DFT results

Compound, Space group, Method, Remark, Bulk-to-shear modulus ratio, Longitudinal acoustic velocity [km s⁻¹], S-wave velocity VS [km s⁻¹], Average speed of sound [km s⁻¹], θD [K], Minimum lattice thermal conductivity [W/mK]
WPtAu, P4/nmm, DFT-r2SCAN, "metallic, and in good metals electrons carry most of the heat", 3.92, 3.89, 1.70, 1.92, 226, 0.63